With DFT (LDA), we obtain for a sheet of SnZnSSe (P3m1) (2 layers) an energy of cleavage of 0.3 J/m^2.
With hybrid DFT (HSE06), we obtain for the (100) surface of CsCaBr3 (Cmcm) (6.4 Å film) a computed E_gap of 4.2 eV.